Ca2I6Th (P2_1/m) / hybrid DFT (HSE06) / calculated band-gap energy: 0.83 eV